compound & symmetry & functional & result \\
\hline
europium ruthenium phosphide EuRu2P2 & I4/mmm & DFT-r2SCAN & formation enthalpy -1.1 eV atom⁻¹ \\
C14H12BrF3O2 & P21 & r2SCAN+rVV10 & formation enthalpy -0.4 eV atom⁻¹ \\
ordered CsSn0.25Ge0.75Cl3 & Im-3m & r2SCAN+rVV10 & volume 30 Å³/atom \\
intermetallic LaYNi4In2 & Pmm2 & DFT-r2SCAN & volume 18 Å³/atom \\
cesium technetium fluoride Cs2TcF6 & P-3m1 & DFT-r2SCAN & average QTAIM charge of Cs 0.94 e; average QTAIM charge of Tc 2.39 e; average QTAIM charge of F -0.71 e \\
Rb2BaNp2S7 & I4/mmm & r2SCAN+rVV10 & ab-plane hole mass 1.0 mₑ \\
intermetallic Y2TiIr4Ga3 & P-4m2 & DFT-r2SCAN & Y 4d projected DOS at the Fermi level (states/eV per Y atom) 0.54; Ti 3d projected DOS at the Fermi level (states/eV per Ti atom) 0.81; Ir 5d projected DOS at the Fermi level (states/eV per Ir atom) 0.34; Ga 4s projected DOS at the Fermi level (states/eV per Ga atom) 0.052; Ga 4p projected DOS at the Fermi level (states/eV per Ga atom) 0.36 \\
intermetallic Ag2CuAl & P4mm & DFT-r2SCAN & bare plasma frequency ωpl 7.56 eV; rms band velocity at the Fermi level 11.8 ×10⁵ m/s; figure of merit ρ0λ 10.4 ×10⁻¹⁶ Ω m²; ħω_p,min 7.07 eV; Drude plasma energy (maximum over directions) 7.80 eV; product of bulk resistivity and mean free path (ρ0λ) along the optimal axis 9.85 ×10⁻¹⁶ Ω m² \\
intermetallic BaGaSn & P-6m2 & DFT-r2SCAN & modulus of the gallium nuclear quadrupole coupling e²Qq/h 6.20 MHz; Ga NQR frequency ν_NQR (highest line) 3.10 MHz; electric field gradient Vzz at Sn -11.4 ×10²¹ V/m²; tin electric field gradient (EFG) asymmetry parameter 0.00 \\
calcium ruthenium iridium carbide CaRuIrC2 & I-4m2 & DFT-r2SCAN & Im ε_inter at ħω = 3 eV 8.8; Im ε_inter at ħω = 5 eV 6.6 \\
intermetallic Zr2Au3 & I4/mmm & DFT-r2SCAN & real relative permittivity (n² − k²) at 633 nm 2.8; ε″(633 nm) 18 \\
copper magnesium rhodium sulfide Cu2MgRh4S8 & R-3m & DFT-r2SCAN & formation enthalpy -0.6 eV atom⁻¹ \\